Calculated properties

According to r²SCAN, La2NiPtGe4 (No. 12) (2 + 2 superlattice) has a mean nearest-neighbour (NN) distance of nickel for a coordination number of 5 of 2.409 Å and a mean nearest-neighbour (NN) distance of platinum for a coordination number of 5 of 2.520 Å.